First-principles data

MACE-MPA-0 (machine-learned potential) run on wurtzite MgTe in P63mc finished: stiffness matrix element C44 = 10.37 GPa, Poisson's ratio ν_H in the Hill approximation = 0.342, longitudinal wave velocity of the polycrystalline aggregate = 3.720 km/s, transverse sound velocity v_t of the polycrystalline aggregate = 1.821 km/s, elastic-constant Debye temperature T_D = 187.1 K
MACE-MPA-0 (machine-learned potential) run on ScGaAl₂O₆ in No. 146 finished: stiffness matrix element C44 = 90.23 GPa, Poisson's ratio ν_H in the Hill approximation = 0.287, longitudinal wave velocity of the polycrystalline aggregate = 8.565 km/s, transverse sound velocity v_t of the polycrystalline aggregate = 4.678 km/s, elastic-constant Debye temperature T_D = 725.5 K
GFN1-xTB (tight binding) run on ZrSi₅C₆ in No. 156 finished: stiffness matrix element C44 = -53.69 GPa
PBE run on IrSn₂ in No. 225 finished: stiffness matrix element C44 = 30.82 GPa